Computed values

HSE06 hybrid DFT run on SiO2/Si0.75Ge0.25(001) stack with the Si0.75Ge0.25 coherently strained to silicon, Ge atom (bonded to 4 Si at 2.39 to 2.53 Å; 2.3 Å from the defect's centre; 0.5 Å into the Si0.75Ge0.25 from the interface) at a Ge vacancy (charge 0; 2.1 Å into the Si0.75Ge0.25 from the interface) in a stack (remark: one small model of the interface; the alloy is an ordered stand-in) finished: IAO partial charge on Ge in the ground state = -0.31 e